First-principles data

According to HSE06 ΔSCF on r²SCAN geometries, an O atom (neighbours Ga at 1.86 Å (which has 3 O), Zn at 1.88 Å (4 O), In at 2.23 Å (6 O), Zn at 2.31 Å (5 O); 2.87 Å from the defect) at interstitial H (charge -1; as H on metal; nearest metals Ga at 1.6 Å, Zn at 2.4 Å, Ga at 3.3 Å, Zn at 3.4 Å and Zn at 3.5 Å) in amorphous InGaZnO4 with a low mass density of 4.75 g cm⁻³ (remark: not checked against measurements; a learned potential made the glass; usually not the lowest form at this charge; without the cell's charged background, about 0.2 eV higher per unit of positive charge) has a ΔBE(O 1s) relative to the O mean in the defect-free film of -0.13 eV.

According to HSE06 ΔSCF on r²SCAN geometries, an arsenic-for-oxygen substitution in alpha-quartz silica (space group P3221) (charge +1, atom: O with 2 Si at 1.66 to 1.67 Å, 2.6 Å from the defect) (remark: such values missed their lab check; the ground state's spin is unsure) has an EB(O 1s) − EB(O 1s, perfect crystal) of 1.10 eV.